Simulation summary

Q: What does HSE06 hybrid DFT give for amorphous indium-tin oxide with a cation ratio of In:Sn = 5:1 (remark: a learned potential made the glass; not checked against measurements)?
A: The In contribution to the conduction band minimum is 40 %, the Sn contribution to the conduction band minimum is 7 % and the O contribution to the conduction band minimum is 53 %.

Task: estimate the HSE06 hybrid DFT result for amorphous indium-gallium oxide with a cation ratio of In:Ga = 3:1 (remark: a learned potential made the glass).
Answer: In contribution to the conduction band minimum 40 %, Ga contribution to the conduction band minimum 8 % and O contribution to the conduction band minimum 53 %

Task: estimate the HSE06 hybrid DFT result for amorphous InGaZnO4 of low density (4.75 g/cm³) (remark: a learned potential made the glass).
Answer: In contribution to the conduction band minimum 23 %, Ga contribution to the conduction band minimum 11 %, Zn contribution to the conduction band minimum 14 % and O contribution to the conduction band minimum 52 %

Task: estimate the HSE06 hybrid DFT result for amorphous quaternary In-W-Zn-O oxide, In:W:Zn = 3:1:2 by atom count (remark: a learned potential made the glass; not checked against measurements).
Answer: In contribution to the conduction band minimum 32 %, W contribution to the conduction band minimum 3 %, Zn contribution to the conduction band minimum 12 % and O contribution to the conduction band minimum 53 %

Q: What does HSE06 hybrid DFT give for amorphous In-Al-Zn oxide (In:Al:Zn = 1:1:1) (remark: a learned potential made the glass; not checked against measurements)?
A: The In contribution to the conduction band minimum is 27 %, the Al contribution to the conduction band minimum is 6 %, the Zn contribution to the conduction band minimum is 15 % and the O contribution to the conduction band minimum is 52 %.

Task: estimate the HSE06 hybrid DFT result for amorphous indium-gallium oxide with a cation ratio of In:Ga = 1:2 (remark: a learned potential made the glass).
Answer: In contribution to the conduction band minimum 23 %, Ga contribution to the conduction band minimum 24 % and O contribution to the conduction band minimum 53 %

Task: estimate the HSE06 hybrid DFT result for amorphous indium-germanium oxide with a cation ratio of In:Ge = 5:1 (remark: a learned potential made the glass; not checked against measurements).
Answer: In contribution to the conduction band minimum 43 %, Ge contribution to the conduction band minimum 4 % and O contribution to the conduction band minimum 53 %